{"compound": "dicalcium germanide", "space_group": "P6̄2m, #189", "method": "HSE", "computed band gap [eV]": 0.33}
{"compound": "C8 Cs1 Te1", "space_group": "P2₁/c, #14", "method": "r2SCAN+rVV10", "magnetic moment [μB/atom]": 0.00}
{"compound": "KV15F48", "space_group": "P-1", "method": "r2SCAN+U", "remark": "the magnetic order is undecided", "magnetic moment [μB/atom]": 0.41}
{"compound": "Hf1 Na1 S2", "space_group": "P6₃/mmc, #194", "method": "r²SCAN", "shear modulus [GPa]": 37, "Young's modulus [GPa]": 93}
{"compound": "Al1 Li1 N2 Sr1", "space_group": "P2/m, #10", "method": "HSEsol", "computed band gap [eV]": 2.11}
{"compound": "F7 Ga1 Sn1", "space_group": "Imma, #74", "method": "HSE", "computed band gap [eV]": 6.71}
{"compound": "Au1 Bi9 Nb4 O36 W4", "space_group": "Pm, #6", "system": "(010)-oriented surface, on: cation", "method": "r²SCAN", "remark": "with the H2O split", "adsorption energy of H2O on a metal or metalloid ion [eV]": -1.93, "adsorption energy of H2O on a metal or metalloid ion less that of NH3 [eV]": -0.21}
{"compound": "Al1 Br6 Li1 Ni1", "space_group": "P1̄, #2", "method": "HSE", "computed band gap [eV]": 3.14}
{"compound": "NaRhS2", "space_group": "R-3m", "method": "r²SCAN", "formation energy [eV/atom]": -0.93}
{"compound": "Ni1 Pd2 Te2", "space_group": "P321, #150", "method": "r²SCAN", "shear modulus [GPa]": 34, "Young's modulus [GPa]": 91}
{"compound": "In1 Pd1 Sn1", "space_group": "P4₂/mmc, #131", "system": "(100)-oriented surface", "method": "r²SCAN", "surface energy [J/m2]": 0.80}
{"compound": "Ba2BiVO6", "space_group": "Cmc21", "method": "HSE", "computed least direct gap [eV]": 4.03}
{"compound": "K7LiPb8O12", "space_group": "P1", "system": "carriers: holes", "method": "HSE06 with spin-orbit coupling where it matters, at 300 K", "density-of-states mass of the holes in HSE06 [mₑ]": 0.34}
{"compound": "Cl4 Cs2 Mg1", "space_group": "Pnma, #62", "system": "anion: Cl", "method": "r2SCAN+rVV10", "energy of hydrolysis to HCl [eV per H₂O]": 0.25}
{"compound": "TaGe2", "space_group": "Pnma", "method": "r²SCAN", "computed band gap [eV]": 0.00, "lab value": "TaGe2 (C40, P6222): band gap 0 eV (a metal, no gap)"}
{"compound": "Al1 Na1 S2", "space_group": "R3̄m, #166", "method": "HSE", "computed least direct gap [eV]": 4.12}
{"compound": "LiNd3CuHf(SO4)4(TeO3)4", "space_group": "P1", "method": "r2SCAN+U", "shear modulus [GPa]": 29, "Young's modulus [GPa]": 74}
{"compound": "Ca2 O16 Rb1 Th2 Ti4 V1", "space_group": "P2₁/c, #14", "method": "HSE", "computed band gap [eV]": 1.45}
{"compound": "Si11 Tc6 W42", "space_group": "P4mm, #99", "method": "r²SCAN", "formation energy [eV/atom]": -0.13}
{"compound": "TaNb3In10", "space_group": "Amm2", "method": "r²SCAN", "bulk modulus [GPa]": 101}
{"compound": "In4 K1 Ni1", "space_group": "Cmcm, #63", "system": "(112)-oriented surface, without spin polarization", "method": "r²SCAN", "work function [eV]": 3.28}
{"compound": "Co1 Ge2 O6", "space_group": "P4₂/mnm, #136", "method": "r²SCAN", "density [g/cm³]": 6.09, "energy above competing phases [meV/atom]": 36, "cohesive energy [eV/atom]": 4.83}
{"compound": "YGe", "space_group": "Pnma", "method": "r²SCAN", "mean energy of a set of vacancies [eV]": 1.92}
{"compound": "O24 P6 Po1 Ta1 Ti2", "space_group": "R3, #146", "method": "r2SCANh", "remark": "the magnetic order is undecided", "largest atomic moment [μB]": 0.12, "magnetisation [T]": 0.00}